Computed values

According to rev-vdW-DF2, the band of the O-H stretch of hydrogen-bonded OH bonded to Si (the higher in wavenumber of 2 such; one mode per cell) at the reacting site before the step Ge-O-H* + Hf(NMe2)4 → Ge-O-Hf(NMe2)3* + HNMe2 (earlier: GeCl4 binds at O-H and loses Cl as HCl, then H2O replaces the grafted group's Cl with OH, releasing HCl (three times)) on OH-terminated α-cristobalite SiO2(101) with 4.9 single Si-OH groups per nm² (lateral cell size 1.6 nm²) has a bond length averaged over the stretching bonds of 0.984 Å.